[DFT (LDA)] I3PbTl (Cmcm), [001]–[100] shear strain: +3%: average electron effective mass = 0.35 m₀
[WC] rhombohedral BiFeO3 (R3c): average electron effective mass = 3.40 m₀
[DFT-PBE] ScInBi2O6 (R3), +2.25% shear strain between [0001] and [11-20] (remark: doubtful): average electron effective mass = 0.80 m₀
[DFT-PBEsol] Cr2O3 (R-3c), uniaxially strained by +2.25% along [11-20] (remark: doubtful: the k-points may have missed a band edge, or a crossing of bands): average electron effective mass = 1.76 m₀
[PBE+D3(BJ)] PtS4Ti (P2/m) (remark: doubtful: the gap is so narrow that the bands may be inverted): average electron effective mass = 0.38 m₀
[DFT-PBE] MgSnSi2O7 (C2): average electron effective mass = 0.45 m₀
[DFT-PBE] Hf3N2O3 (Cmcm), at 6 GPa: average electron effective mass = 0.89 m₀
[r2SCAN+rVV10] Zn2HfSnO6 (R3), at 4 GPa: average electron effective mass = 0.32 m₀